* VSc3KP4 (space group P-43m, cubic), +2.4% (001) biaxial strain: PET-OMat-S (machine-learned potential) energy relative to the unstrained cell 6.112 meV/atom, mean in-plane stress, positive in tension 1.473 GPa
* CdHg3Se2Te2 (space group Pm), -1.2% biaxial strain in the (001) plane: GGA-PBEsol energy relative to the unstrained cell 2.325 meV/atom, mean in-plane stress, positive in tension -0.943 GPa
* GaAl5Sb3As3 (space group Pm), +0.5% uniaxial strain along [001]: GGA-PBEsol energy relative to the unstrained cell 0.202 meV/atom, uniaxial stress, positive in tension 0.522 GPa
* L11 PtCu (space group R-3m), +2% uniaxial strain along [0001], other dimensions held: MEAM (force field) energy relative to the unstrained cell 3.498 meV/atom, uniaxial stress, positive in tension 3.936 GPa
* Pt2BaS3 (space group P4_12_12, tetragonal), +1.6% (001) biaxial strain, out-of-plane dimension fixed: GGA-PBE energy relative to the unstrained cell 4.569 meV/atom, mean in-plane stress, positive in tension 1.994 GPa
* Au3K3Sb2 (space group R-3m, rhombohedral), +1.5% uniaxial strain parallel to [0001]: GGA-PBE energy relative to the unstrained cell 0.647 meV/atom, uniaxial stress, positive in tension 0.435 GPa
* HZO (space group P-4m2, tetragonal), +0.8% (001) biaxial strain: PET-MAD-S 1.6 (machine-learned potential) energy relative to the unstrained cell 2.595 meV/atom, mean in-plane stress, positive in tension 4.586 GPa
* La2Au4CdGe (space group R-3m), +2.4% biaxial strain in the (10-10) plane: PET-OMat-S (machine-learned potential) energy relative to the unstrained cell 5.308 meV/atom, mean in-plane stress, positive in tension 1.515 GPa
* vacancy-ordered double perovskite Cs2TeCl6 (space group Fm-3m), -1% biaxial strain in the (001) plane: r²SCAN energy relative to the unstrained cell 0.413 meV/atom, mean in-plane stress, positive in tension -0.209 GPa
* Hg2Cd5SeTe6 (space group Imm2, orthorhombic), +3% (001) biaxial strain, out-of-plane dimension fixed: Stillinger-Weber (force field) energy relative to the unstrained cell 17.18 meV/atom, mean in-plane stress, positive in tension 2.644 GPa
* indium nitride, +0.75% shear, axes [11-20] and [0001]: GGA-PBEsol energy relative to the unstrained cell 0.143 meV/atom, shear stress 0.348 GPa
* Sn2Si3Ge5 (space group Imm2, orthorhombic), +2% (001) biaxial strain, out-of-plane dimension fixed: GGA-PBE energy relative to the unstrained cell 8.001 meV/atom, mean in-plane stress, positive in tension 2.568 GPa
* Al6Ni2PtRh3 (space group P4mm, tetragonal), -2.25% (001) biaxial strain, out-of-plane dimension fixed: PET-OMat-S (machine-learned potential) energy relative to the unstrained cell 16.75 meV/atom, mean in-plane stress, positive in tension -9.569 GPa
* LuYSi2O7 (space group C2, monoclinic), +1.6% uniaxial strain parallel to [001]: PET-MAD-S 1.6 (machine-learned potential) energy relative to the unstrained cell 1.268 meV/atom, uniaxial stress, positive in tension 2.013 GPa
* wurtzite CdTe (space group P63mc), -1% biaxial strain in the (11-20) plane: SevenNet-l3i5+D3(BJ) (machine-learned potential) energy relative to the unstrained cell 1.019 meV/atom, mean in-plane stress, positive in tension -0.451 GPa
* Co2GeSi (space group P21), +3% biaxial strain in the (001) plane: PET-OMAD-S+D3(BJ) (machine-learned potential) energy relative to the unstrained cell 21.59 meV/atom, mean in-plane stress, positive in tension 10.02 GPa